one-shot HSE06 on r2SCAN+rVV10 orbitals and geometries run on 6-cation-layer CeO2(111) slab (fluorite, Fm-3m) in vacuum, dopants in the surface cation layer: 1 Zr for Ce in a bare 1×2 cell of 102 Å² (remark: the same calculation in r2SCAN+rVV10 missed its lab check) finished: segregation energy from the film's middle (negative if favorable) = 0.189 eV per Zr